Relaxed structures from a DFT study of a Ga vacancy near the interface of SiO2 on the polar faces of GaN

They can include metastable forms and reference structures, such as a clean host or a free molecule. Learned potentials proposed many of the starting structures, and made any amorphous part.

A periodic cell (Ga78H6N75O73Si33, charge +3), relaxed in r2SCAN:
265
Lattice="11.4786 0 0 -0.4415 11.4701 0 0.483 -0.349 25.1699" pbc="T T T"
N 8.526 7.205 0.469
N 9.409 4.122 0.637
N 5.5 7.998 0.617
N 6.291 4.857 0.702
N 3.289 5.745 0.716
N 0.16 6.456 0.667
N 1.994 0.412 0.838
N 10.423 1.153 0.846
N 1.093 3.45 0.796
N 10.872 9.529 0.827
N 7.76 10.379 0.846
N 7.189 1.803 0.891
N 4.186 2.649 0.908
Ga 8.066 5.418 1.223
Ga 11.131 4.67 1.328
Ga 5.1 6.273 1.332
Ga 10.294 7.716 1.263
Ga 7.199 8.538 1.297
N 4.472 10.795 1.349
Ga 9.023 2.362 1.382
Ga 2.864 3.941 1.411
Ga 3.696 0.924 1.507
Ga 0.643 1.689 1.468
Ga 5.953 3.171 1.51
Ga 1.83 6.683 1.484
Ga 1.073 10.175 1.488
Ga 9.536 10.87 1.482
Ga 6.82 0.026 1.57
N 3.769 9.954 1.989
N 8.12 5.504 3.215
N 10.308 7.78 3.238
N 4.124 9.452 3.222
N 9.023 2.437 3.337
N 2.835 4.001 3.335
N 11.208 4.727 3.278
N 5.045 6.301 3.283
N 1.942 7.042 3.315
N 7.259 8.569 3.258
N 3.732 0.949 3.431
N 0.66 1.682 3.386
N 5.93 3.212 3.42
N 1.072 10.083 3.37
N 9.488 10.849 3.399
N 6.852 0.159 3.471
Ga 8.557 7.262 3.942
Ga 5.542 8.045 3.939
Ga 10.354 1.181 4.032
Ga 1.06 3.484 4.002
Ga 9.428 4.24 3.953
Ga 6.383 5.02 3.979
Ga 3.315 5.768 3.997
Ga 0.119 6.51 3.972
Ga 2.372 8.816 4.009
Ga 10.769 9.536 4.007
Ga 7.727 10.32 4.04
Ga 1.96 0.417 4.068
Ga 7.282 1.962 4.059
Ga 4.155 2.745 4.065
Ga 4.659 11.233 4.134
N 1.045 3.476 5.922
N 9.419 4.257 5.896
N 6.351 5.028 5.917
N 3.279 5.779 5.911
N 0.166 6.531 5.901
N 8.546 7.29 5.895
N 5.465 8.084 5.879
N 2.404 8.84 5.921
N 10.793 9.566 5.932
N 1.937 0.399 5.978
N 10.336 1.178 5.966
N 7.226 1.948 5.974
N 4.127 2.726 5.986
N 7.695 10.336 5.966
N 4.594 11.121 6.016
Ga 6.831 0.159 6.638
Ga 3.685 0.934 6.636
Ga 0.629 1.698 6.621
Ga 8.996 2.473 6.578
Ga 5.911 3.251 6.606
Ga 2.786 4.015 6.604
Ga 11.187 4.734 6.569
Ga 8.102 5.52 6.615
Ga 5.037 6.293 6.605
Ga 1.948 7.043 6.554
Ga 10.302 7.8 6.586
Ga 7.238 8.56 6.614
Ga 4.162 9.323 6.636
Ga 1.055 10.093 6.641
Ga 9.47 10.84 6.603
N 8.962 2.468 8.491
N 5.881 3.25 8.532
N 2.744 4.031 8.521
N 11.174 4.726 8.497
N 5.025 6.294 8.549
N 1.959 7.061 8.462
N 10.295 7.808 8.516
N 9.474 10.829 8.531
N 6.806 0.155 8.566
N 3.673 0.922 8.554
N 0.639 1.687 8.558
N 8.069 5.519 8.568
N 7.229 8.567 8.56
N 4.163 9.327 8.576
N 1.053 10.103 8.592
Ga 10.302 1.19 9.076
Ga 4.081 2.754 9.104
Ga 0.189 6.531 9.052
Ga 7.201 1.969 9.178
Ga 1.006 3.478 9.245
Ga 9.406 4.234 9.178
Ga 3.25 5.79 9.218
Ga 8.545 7.292 9.24
Ga 2.373 8.806 9.2
Ga 7.713 10.351 9.22
Ga 4.58 11.148 9.173
Ga 1.936 0.413 9.289
Ga 6.297 5.007 9.282
Ga 5.493 8.041 9.263
Ga 10.777 9.551 9.26
N 10.255 1.2 10.943
N 0.245 6.535 10.912
N 3.999 2.785 10.969
N 7.144 1.974 11.112
N 9.378 4.219 11.108
N 3.251 5.786 11.125
N 2.406 8.813 11.137
N 4.553 11.172 11.129
N 8.533 7.281 11.202
N 7.763 10.379 11.155
N 1.946 0.42 11.332
N 0.921 3.449 11.253
N 6.23 4.982 11.283
N 5.505 8.066 11.264
N 10.803 9.497 11.267
Ga 4.16 9.369 11.549
Ga 6.819 0.177 11.738
Ga 8.937 2.43 11.72
Ga 5.735 3.143 11.749
Ga 11.124 4.861 11.667
Ga 10.369 7.606 11.728
Ga 9.555 10.917 11.735
Ga 3.772 1.072 11.779
Ga 0.452 1.589 11.758
Ga 2.743 4.024 11.832
Ga 8.034 5.466 11.808
Ga 1.92 7.01 11.835
Ga 7.293 8.624 11.926
Ga 1.102 10.039 11.946
Ga 4.922 6.288 12.019
O 10.626 6.062 13.108
O 10.926 0.307 13.245
O 4.883 2.057 13.197
H 1.709 6.896 13.338
H 2.771 3.985 13.354
O 6.149 11.232 13.448
O 8.887 1.955 13.465
O 8.17 5.325 13.594
O 7.411 8.903 13.721
O 1.359 9.671 13.682
O 4.723 6.419 13.834
Si 9.775 0.904 14.305
Si 9.59 5.582 14.292
Si 7.032 10.315 14.433
Si 4.931 2.439 14.8
O 3.499 10.614 14.834
O 8.434 11.107 14.8
O 6.011 3.662 14.885
O 10.108 4.23 14.986
O 3.054 8.054 15.042
Si 2.312 9.485 14.951
Si 3.865 6.661 15.188
O 3.467 2.869 15.329
O 9.594 6.809 15.347
O 2.788 5.441 15.406
O 10.523 1.659 15.52
O 5.444 1.189 15.659
O 0.937 3.469 15.722
O 6.021 10.198 15.716
Si 4.669 11.088 15.867
Si 10.846 3.186 15.971
Si 2.456 3.963 15.973
O 7.322 5.807 16.077
Si 6.72 4.288 16.205
O 1.461 9.701 16.301
Si 8.455 6.922 16.476
O 4.733 6.766 16.596
O 7.831 3.245 16.748
O 8.08 8.497 16.664
O 10.356 9.913 16.765
O 5.556 4.404 17.335
Si 0.336 9.599 17.419
Si 8.907 9.657 17.44
O 4.044 10.949 17.351
O 10.29 3.337 17.508
O 2.601 3.969 17.57
O 7.988 10.968 17.681
Si 5.179 5.885 17.901
O 9.022 6.475 17.928
Si 8.764 3.17 18.08
O 0.302 8.101 18.081
O 0.686 10.729 18.554
O 6.498 6.378 18.761
Si 4.718 -0.014 18.854
O 8.543 1.782 18.89
Si 2.628 4.814 18.926
Si 7.865 0.324 18.956
O 6.276 0.372 19.007
O 3.952 5.757 18.951
O 9.295 9.227 18.973
O 8.287 4.325 19.126
O 1.311 5.759 19.081
Si 8.039 5.927 19.094
O 3.861 1.302 19.255
Si 0.82 7.27 19.367
O 3.854 10.178 19.782
O 2.128 8.078 19.88
Si 0.985 -0.162 20.058
O 2.705 3.682 20.078
O 1.482 1.359 20.284
Si 2.936 2.107 20.321
Si 9.264 10.094 20.332
O 7.867 10.966 20.357
O 8.509 6.571 20.503
O 11.143 7.2 20.538
O 10.476 11.147 20.523
Si 2.702 9.396 20.575
O 1.491 10.38 21.008
Si 9.7 7.365 21.24
O 9.309 8.938 21.452
O 5.627 0.323 21.775
O 3.684 2.068 21.777
O 3.341 8.884 21.981
Ga 6.193 10.567 22.497
Si 4.85 1.423 22.672
O 9.703 6.807 22.808
O 5.675 9.012 23.216
Si 2.742 8.337 23.338
O 1.379 7.525 23.351
O 5.856 2.385 23.501
O 8.406 4.222 23.544
O 11.085 4.596 23.491
O 5.082 4.937 23.469
O 7 6.626 23.548
O 7.858 -0.285 23.642
O 1.384 0.44 23.579
O 10.106 2.143 23.556
O 2.392 4.98 23.579
Ga 0.805 5.859 23.848
O 8.242 8.66 23.849
O 4.059 0.534 23.854
Ga 6.622 4.063 23.907
Si 8.555 7.083 23.907
O 4.013 7.24 23.908
O 9.985 10.549 23.877
Ga 11.117 0.746 24.037
Si 9.868 3.675 23.971
Si 3.775 5.501 24.11
Si 5.82 7.694 24.091
Si 2.673 -0.173 24.265
O 2.502 9.631 24.348
Si 8.492 10.174 24.263
H 1.607 3.098 24.942
H 7.617 1.393 25.037
H 11.328 9.303 24.979
H 4.795 2.272 25.057

A periodic cell (Ga78H6N75O73Si33, charge +3), relaxed in r2SCAN:
265
Lattice="11.4786 0 0 -0.4415 11.4701 0 0.483 -0.349 25.1699" pbc="T T T"
N 2.151 8.876 0.262
N 8.514 7.307 0.547
N 9.415 4.277 0.654
N 6.285 4.994 0.707
N 3.321 5.874 0.653
N 0.165 6.536 0.68
N 1.929 0.51 0.803
N 7.213 2.01 0.81
N 1.087 3.561 0.807
N 5.408 8.423 0.81
N 10.741 9.643 0.839
N 7.824 10.515 0.785
N 10.39 1.304 0.851
N 4.159 2.81 0.876
Ga 1.941 7.204 1.144
Ga 11.176 4.818 1.317
Ga 8.061 5.515 1.26
Ga 5.054 6.328 1.347
Ga 10.353 7.805 1.251
Ga 1.126 10.098 1.255
Ga 9.056 2.544 1.383
Ga 2.821 4.157 1.365
Ga 7.397 8.696 1.355
Ga 7.089 0.28 1.491
Ga 3.508 1.176 1.474
Ga 0.616 1.806 1.467
Ga 5.921 3.299 1.485
N 4.833 9.489 1.548
Ga 9.594 11.013 1.477
N 4.643 9.376 2.8
N 8.137 5.551 3.243
N 1.992 7.099 3.183
N 10.352 7.833 3.241
N 1.107 10.134 3.246
N 6.865 0.205 3.347
N 3.745 0.945 3.323
N 9.023 2.498 3.338
N 2.851 4.043 3.307
N 11.22 4.765 3.283
N 5.08 6.292 3.282
N 7.347 8.612 3.274
N 0.669 1.735 3.386
N 5.942 3.241 3.391
N 9.499 10.931 3.394
Ga 3.299 5.831 3.935
Ga 0.184 6.543 3.891
Ga 5.627 7.995 3.929
Ga 4.657 11.191 3.915
Ga 1.946 0.422 3.997
Ga 10.367 1.251 4.031
Ga 7.287 2.011 4.035
Ga 4.169 2.785 4.013
Ga 1.081 3.534 3.983
Ga 9.454 4.293 3.961
Ga 6.409 5.035 3.981
Ga 8.631 7.291 3.954
Ga 2.136 8.77 4.017
Ga 10.783 9.603 3.951
Ga 7.757 10.373 4.023
N 4.615 11.112 5.841
N 1.958 0.424 5.918
N 7.248 1.962 5.943
N 4.155 2.734 5.93
N 1.071 3.506 5.909
N 9.438 4.279 5.904
N 6.378 5.041 5.915
N 3.304 5.808 5.869
N 0.203 6.564 5.853
N 8.579 7.313 5.899
N 5.507 8.094 5.851
N 2.417 8.863 5.878
N 10.816 9.605 5.894
N 7.715 10.368 5.938
N 10.358 1.214 5.963
Ga 3.721 0.932 6.545
Ga 11.212 4.774 6.537
Ga 1.972 7.048 6.536
Ga 6.829 0.171 6.578
Ga 0.657 1.726 6.595
Ga 9.017 2.493 6.579
Ga 5.933 3.262 6.583
Ga 2.823 4.037 6.554
Ga 8.128 5.543 6.618
Ga 5.058 6.305 6.581
Ga 10.344 7.829 6.554
Ga 7.272 8.584 6.598
Ga 4.194 9.343 6.562
Ga 1.07 10.133 6.612
Ga 9.493 10.876 6.587
N 1.981 7.076 8.442
N 6.82 0.164 8.51
N 3.711 0.93 8.475
N 0.668 1.704 8.547
N 8.988 2.467 8.498
N 5.913 3.256 8.508
N 2.796 4.048 8.473
N 11.192 4.755 8.468
N 5.056 6.308 8.524
N 10.319 7.827 8.489
N 7.255 8.582 8.541
N 4.188 9.339 8.508
N 9.493 10.849 8.52
N 8.097 5.529 8.571
N 1.078 10.115 8.556
Ga 0.207 6.555 9.041
Ga 10.329 1.195 9.094
Ga 4.115 2.756 9.07
Ga 4.604 11.154 9.13
Ga 1.987 0.415 9.227
Ga 7.219 1.965 9.17
Ga 1.05 3.527 9.165
Ga 9.434 4.237 9.174
Ga 3.284 5.807 9.188
Ga 8.571 7.308 9.231
Ga 5.515 8.056 9.237
Ga 2.405 8.823 9.17
Ga 10.798 9.566 9.24
Ga 7.724 10.366 9.204
Ga 6.32 5.014 9.27
N 4.037 2.781 10.941
N 0.258 6.547 10.904
N 10.325 1.19 10.995
N 7.169 1.957 11.108
N 9.408 4.196 11.107
N 3.282 5.802 11.091
N 2.433 8.829 11.11
N 7.768 10.38 11.136
N 4.573 11.18 11.072
N 0.982 3.517 11.162
N 8.553 7.283 11.201
N 5.522 8.07 11.243
N 10.825 9.494 11.222
N 1.989 0.421 11.297
N 6.25 4.978 11.27
Ga 0.575 1.687 11.534
Ga 4.189 9.385 11.536
Ga 5.764 3.132 11.745
Ga 11.145 4.873 11.655
Ga 10.388 7.619 11.716
Ga 6.83 0.163 11.758
Ga 3.812 1.069 11.763
Ga 8.965 2.407 11.754
Ga 2.795 4.046 11.793
Ga 8.059 5.459 11.793
Ga 1.948 7.023 11.809
Ga 9.555 10.878 11.769
Ga 7.302 8.63 11.931
Ga 1.103 10.034 11.93
Ga 4.942 6.292 12.009
O 10.645 6.005 13.126
O 4.871 1.99 13.196
H 2.795 3.964 13.313
H 1.741 6.868 13.307
O 10.661 -0.057 13.396
O 6.003 11.073 13.41
O 8.791 1.818 13.454
O 8.177 5.265 13.571
O 7.394 8.875 13.735
O 1.329 9.582 13.652
O 4.696 6.377 13.822
Si 9.588 5.515 14.295
Si 9.621 0.755 14.361
Si 6.886 10.236 14.479
Si 4.878 2.332 14.82
O 5.987 3.53 14.913
O 10.06 4.156 15.013
Si 2.215 9.389 14.973
O 3.339 10.575 14.955
O 8.157 11.126 15.001
O 3.014 7.985 15.056
Si 3.826 6.588 15.181
O 3.411 2.803 15.306
O 2.742 5.365 15.365
O 9.558 6.742 15.353
O 10.453 1.567 15.492
O 5.327 1.076 15.718
O 0.884 3.377 15.737
O 5.843 10.056 15.728
Si 10.789 3.076 15.977
Si 2.403 3.896 15.966
Si 4.531 10.981 15.98
O 7.314 5.671 16.08
Si 6.69 4.163 16.233
O 1.311 9.533 16.294
Si 8.419 6.813 16.486
O 4.701 6.658 16.587
O 7.997 8.38 16.689
O 7.776 3.104 16.796
O 10.268 9.792 16.897
O 5.522 4.305 17.352
O 10.235 3.186 17.526
Si 8.8 9.525 17.509
Si 0.287 9.552 17.506
O 3.978 10.789 17.495
O 2.567 3.938 17.557
O 7.881 10.835 17.796
Si 5.156 5.794 17.904
O 9.008 6.374 17.932
Si 8.716 3.048 18.122
O 0.352 8.146 18.331
O 0.66 10.793 18.509
O 6.488 6.286 18.745
Si 2.607 4.749 18.937
Si 4.612 -0.191 19.02
Si 7.757 0.22 19.037
O 8.447 1.669 18.967
O 3.944 5.673 18.966
O 9.118 9.071 19.049
O 6.181 0.209 19.137
O 8.27 4.231 19.15
O 1.315 5.719 19.106
Si 8.024 5.839 19.107
O 3.773 1.154 19.341
Si 0.857 7.204 19.55
Si 0.92 -0.21 20.05
O 3.768 10.052 20.031
O 2.659 3.59 20.059
O 2.153 7.906 20.223
O 1.433 1.286 20.401
Si 2.896 2.036 20.39
Si 9.217 9.976 20.372
O 10.365 11.101 20.413
O 8.475 6.5 20.516
O 7.752 10.831 20.511
O 11.113 7.029 20.633
Si 2.618 9.29 20.905
O 1.316 10.257 20.999
Si 9.671 7.258 21.293
O 9.353 8.854 21.499
O 5.638 0.356 21.799
O 3.707 2.081 21.81
Ga 6.476 10.699 22.215
O 3.078 8.954 22.435
Si 4.88 1.429 22.712
O 9.584 6.724 22.853
O 5.874 9.198 23.091
O 5.017 4.716 23.369
O 0.887 7.746 23.39
O 11.115 4.633 23.501
O 2.418 5.303 23.514
O 7.975 -0.178 23.557
O 5.95 2.323 23.559
O 9.862 2.279 23.598
O 8.366 4.432 23.595
O 1.344 1.351 23.738
Si 2.101 8.749 23.742
O 4.377 7.161 23.845
O 1.466 10.268 23.828
O 10.092 10.766 23.809
O 3.984 0.626 23.891
Ga 6.604 4.075 23.889
Ga 0.764 5.996 23.852
O 6.957 6.815 23.893
O 8.454 8.762 23.875
Ga 11.052 1.018 24.026
Si 9.824 3.834 23.987
Si 3.884 5.608 24.01
Si 8.56 7.172 23.997
Si 5.757 7.94 24.019
Si 2.43 0.263 24.186
Si 8.616 10.308 24.183
H 7.667 1.595 24.953
H 4.771 2.413 25.024
H 1.572 3.134 24.954
H 11.194 9.401 24.989

A periodic cell (Ga78H6N75O73Si33, charge +4, net moment 1 μB), relaxed in r2SCAN:
265
Lattice="11.4786 0 0 -0.4415 11.4701 0 0.483 -0.349 25.1699" pbc="T T T"
N 2.047 8.832 0.236
N 8.517 7.312 0.547
N 9.416 4.282 0.655
N 6.286 5.001 0.705
N 3.323 5.878 0.657
N 0.155 6.535 0.677
N 1.944 0.51 0.795
N 7.22 2.016 0.808
N 1.094 3.566 0.808
N 5.415 8.437 0.817
N 10.752 9.643 0.837
N 7.834 10.52 0.783
N 10.398 1.308 0.85
N 4.167 2.813 0.871
Ga 1.924 7.144 1.178
Ga 11.172 4.811 1.326
Ga 8.062 5.518 1.263
Ga 10.344 7.805 1.262
Ga 1.106 10.133 1.279
Ga 9.061 2.548 1.386
Ga 2.831 4.152 1.368
Ga 5.061 6.329 1.356
Ga 7.408 8.704 1.361
Ga 7.103 0.288 1.494
Ga 3.519 1.184 1.481
Ga 0.621 1.812 1.469
Ga 5.929 3.304 1.485
Ga 9.597 11.021 1.479
N 4.841 9.493 1.553
N 4.646 9.381 2.803
N 8.141 5.555 3.245
N 1.992 7.1 3.188
N 10.356 7.837 3.245
N 1.115 10.138 3.248
N 6.871 0.209 3.347
N 3.75 0.95 3.326
N 9.029 2.501 3.339
N 2.856 4.047 3.309
N 11.225 4.768 3.287
N 5.083 6.298 3.286
N 7.352 8.618 3.278
N 0.676 1.738 3.385
N 5.948 3.246 3.39
N 9.506 10.934 3.394
Ga 3.306 5.831 3.946
Ga 0.181 6.543 3.906
Ga 5.634 8 3.938
Ga 4.665 11.201 3.924
Ga 1.954 0.43 4.007
Ga 10.373 1.256 4.035
Ga 7.293 2.017 4.039
Ga 4.177 2.791 4.019
Ga 1.087 3.537 3.989
Ga 9.457 4.295 3.968
Ga 6.414 5.039 3.988
Ga 8.633 7.294 3.962
Ga 2.139 8.772 4.027
Ga 10.783 9.607 3.961
Ga 7.762 10.379 4.029
N 4.621 11.117 5.845
N 1.963 0.428 5.923
N 7.254 1.966 5.945
N 4.161 2.739 5.934
N 1.076 3.51 5.914
N 9.444 4.283 5.909
N 6.383 5.046 5.919
N 3.309 5.813 5.876
N 0.208 6.568 5.862
N 8.584 7.317 5.904
N 5.513 8.097 5.856
N 2.421 8.866 5.883
N 10.822 9.609 5.899
N 7.721 10.373 5.941
N 10.364 1.218 5.965
Ga 11.217 4.777 6.546
Ga 1.977 7.052 6.546
Ga 6.836 0.176 6.583
Ga 3.727 0.937 6.551
Ga 0.661 1.73 6.603
Ga 9.022 2.496 6.586
Ga 5.94 3.266 6.589
Ga 2.828 4.041 6.561
Ga 8.133 5.546 6.625
Ga 5.064 6.309 6.589
Ga 10.348 7.833 6.562
Ga 7.278 8.59 6.605
Ga 4.201 9.348 6.567
Ga 1.074 10.138 6.62
Ga 9.497 10.882 6.594
N 6.827 0.168 8.512
N 3.716 0.935 8.478
N 8.995 2.47 8.503
N 5.92 3.26 8.512
N 2.801 4.054 8.481
N 11.199 4.762 8.478
N 5.06 6.311 8.534
N 1.987 7.082 8.454
N 10.325 7.832 8.496
N 7.261 8.585 8.546
N 4.195 9.344 8.511
N 9.498 10.854 8.524
N 0.673 1.709 8.553
N 8.102 5.532 8.577
N 1.084 10.121 8.561
Ga 0.21 6.562 9.046
Ga 10.334 1.199 9.104
Ga 4.123 2.76 9.073
Ga 4.611 11.159 9.132
Ga 1.993 0.421 9.233
Ga 7.225 1.967 9.175
Ga 1.055 3.531 9.173
Ga 9.439 4.239 9.182
Ga 3.288 5.81 9.19
Ga 8.576 7.311 9.236
Ga 5.521 8.062 9.244
Ga 2.415 8.835 9.174
Ga 10.802 9.572 9.245
Ga 7.73 10.37 9.211
Ga 6.327 5.016 9.276
N 4.044 2.785 10.943
N 0.266 6.554 10.916
N 10.333 1.194 11.006
N 7.176 1.96 11.111
N 9.417 4.198 11.115
N 3.29 5.805 11.106
N 2.447 8.843 11.118
N 7.773 10.382 11.141
N 4.58 11.188 11.068
N 0.991 3.523 11.171
N 8.561 7.284 11.204
N 5.528 8.072 11.249
N 10.83 9.499 11.223
N 1.994 0.427 11.304
N 6.258 4.979 11.275
Ga 0.581 1.692 11.541
Ga 4.208 9.399 11.555
Ga 11.152 4.875 11.667
Ga 10.39 7.63 11.725
Ga 6.836 0.167 11.767
Ga 3.819 1.072 11.764
Ga 8.97 2.409 11.764
Ga 5.772 3.133 11.75
Ga 2.805 4.042 11.796
Ga 8.066 5.461 11.797
Ga 1.958 7.043 11.776
Ga 9.557 10.881 11.776
Ga 7.309 8.63 11.935
Ga 1.104 10.044 11.932
Ga 4.96 6.296 12.019
O 10.666 6.009 13.14
O 4.884 1.981 13.19
H 2.815 3.961 13.317
H 1.76 6.875 13.3
O 10.65 -0.069 13.408
O 5.979 11.014 13.393
O 8.771 1.796 13.453
O 8.192 5.266 13.573
O 1.306 9.545 13.645
O 7.403 8.849 13.741
O 4.701 6.364 13.827
Si 9.6 5.512 14.305
Si 9.604 0.741 14.368
Si 6.875 10.205 14.479
Si 4.881 2.318 14.816
O 5.985 3.519 14.914
O 3.328 10.544 14.938
O 10.068 4.145 15.008
O 2.982 7.949 15.03
Si 2.197 9.366 14.966
O 8.133 11.113 14.998
Si 3.818 6.564 15.178
O 3.409 2.779 15.294
O 2.731 5.337 15.339
O 9.562 6.732 15.366
O 10.428 1.554 15.501
O 5.326 1.05 15.698
O 0.881 3.344 15.734
O 5.827 10.026 15.723
Si 10.783 3.061 15.98
Si 2.398 3.869 15.955
Si 4.52 10.959 15.965
O 7.304 5.667 16.076
Si 6.686 4.157 16.234
O 1.301 9.513 16.288
Si 8.409 6.806 16.487
O 4.675 6.642 16.591
O 7.984 8.372 16.682
O 7.774 3.101 16.795
O 10.252 9.793 16.883
O 5.515 4.296 17.35
O 10.232 3.183 17.528
O 2.572 3.928 17.543
Si 0.266 9.541 17.492
Si 8.785 9.52 17.498
O 3.962 10.783 17.479
O 7.867 10.829 17.788
Si 5.142 5.78 17.909
O 8.993 6.37 17.936
Si 8.712 3.044 18.123
O 0.316 8.13 18.312
O 0.648 10.777 18.499
O 6.473 6.276 18.75
Si 2.59 4.736 18.925
Si 4.603 -0.188 18.998
Si 7.746 0.218 19.025
O 8.442 1.663 18.965
O 3.929 5.657 18.97
O 9.106 9.066 19.039
O 6.17 0.208 19.125
O 1.292 5.702 19.08
Si 8.01 5.83 19.108
O 8.261 4.224 19.152
O 3.762 1.153 19.325
Si 0.837 7.187 19.52
Si 0.906 -0.225 20.038
O 2.628 3.578 20.049
O 3.76 10.053 20.012
O 2.147 7.891 20.168
O 1.429 1.263 20.404
Si 2.883 2.028 20.378
Si 9.205 9.968 20.361
O 10.353 11.093 20.407
O 8.467 6.49 20.519
O 7.74 10.825 20.506
O 11.115 7.025 20.634
Si 2.605 9.274 20.848
O 1.298 10.226 20.982
Si 9.665 7.252 21.284
O 9.344 8.848 21.492
O 5.65 0.37 21.796
O 3.7 2.081 21.796
Ga 6.496 10.716 22.196
O 3.056 8.906 22.385
Si 4.882 1.445 22.695
O 9.591 6.725 22.852
O 5.873 9.224 23.094
O 5.024 4.775 23.363
O 0.828 7.768 23.423
O 7.993 -0.17 23.548
O 5.934 2.356 23.549
O 11.12 4.62 23.497
O 2.421 5.376 23.504
O 9.854 2.278 23.603
O 8.367 4.444 23.599
O 1.346 1.363 23.743
Si 2.064 8.764 23.662
O 1.489 10.285 23.803
O 10.11 10.763 23.817
O 3.994 0.638 23.884
Ga 6.6 4.097 23.881
Ga 0.744 5.991 23.851
O 6.961 6.827 23.892
O 4.373 7.214 23.899
O 8.459 8.766 23.874
Ga 11.052 1.024 24.023
Si 9.82 3.834 23.987
Si 3.887 5.648 24.014
Si 8.567 7.176 23.994
Si 5.778 7.965 24.02
Si 2.442 0.284 24.177
Si 8.626 10.313 24.178
H 7.679 1.601 24.95
H 4.782 2.416 25.019
H 1.573 3.135 24.954
H 11.195 9.401 24.986
